Computed values

compound, symmetry, method, density ρ [g/cm³], avg. NN distance rNN [Å], a-axis lattice constant [Å], length of lattice vector b [Å], length of lattice vector c [Å], β angle of the conventional unit cell [deg]
Ti4ReSe8, C2/m, PBEsol, 6.661, 2.499, 11.76, 7.044, 8.399, 133.7